First-principles data

clean Ru(0001), surface Ru atom (bonded to 9 Ru, and to O of the adsorbate; 0.1 Å above the adsorbate-free surface's top heavy atom; one of 3 alike) beside intact adsorbed Hf(OEt)4, surface coverage 0.63 nm⁻²
functional: r²SCAN ΔSCF on r²SCAN+rVV10 geometries
remark: its lab check passed, but had no case like this
core-level Ru 3d5/2 binding energy (from the Fermi level, calibrated to one measured line): 279.86 eV
core-level Ru 3d5/2 binding-energy shift (relative to the substrate's own line): -0.14 eV
initial-state part of the Ru 3d5/2 shift (relative to the substrate's own line): -0.06 eV
final-state (screening) part of the Ru 3d5/2 shift (relative to the substrate's own line): -0.08 eV